DFT results

Within HSE06+D3(BJ), a neutral Ga vacancy defect (Vac_Ga) in GaP (32 atoms per supercell) (remark: doubtful: the moment doesn't fit the electron count, so bands are partly filled on this k-mesh) is found to have a calculated largest energy gap near the Fermi level of 1.704 eV, a calculated occupied-unoccupied gap of 0.000 eV, a net spin magnetic moment per cell of 0.750 μ_B and a largest atomic spin magnetic moment of 0.092 μ_B. In the lab, GaP (F-43m) shows a band gap of 2.25 eV (p-type).

Within DFT-PBE, the (11-20) Ge2Sn surface (P-3m1) (4.3 Å slab, dangling bonds saturated with H) is found to have an electron affinity (EA) of 3.46 eV.

Within DFT-PBEsol, the (11-20) N2NbV surface (P3m1) (slab thickness = 4.6 Å) is found to have an avg. NN distance rNN of 1.883 Å, a slab thickness between the outermost nuclei of 3.292 Å and a separation of the closest pair of atoms of 1.834 Å.

CrTe6V3 (R-3) was studied in revPBE, where its calculated band-gap energy equals 0.00 eV.

Within DFT-PBEsol, a neutral Mg antisite on the Cd site (Mg_Cd) in ordered Mg0.5Cd0.25Zn0.25O (R-3m) (32-atom supercell, elemental reference states) is found to have a formation enthalpy of -3.30 eV.

Cu at the Pt position (Cu_Pt) in LT-GePtTi (sublattice concentration 1/8) was studied in DFT-PBE (remark: doubtful: the moment doesn't fit the electron count, so bands are partly filled on this k-mesh), where its calculated largest energy gap near the Fermi level equals 0.839 eV and its calculated occupied-unoccupied gap equals 0.000 eV.

A neutral Ti vacancy defect (Vac_Ti) in CoMnTi2 (Fm-3m) (32 atoms per supercell) was studied in r²SCAN+rVV10, where its DOS near EF (about ±0.4 eV) equals 0.481 states/eV per atom.

Within DFT-PBEsol, ordered Ta1.5Nb0.5VAs0.5P2.5 (Cm) is found to have a V/N of 15.0 Å³/atom.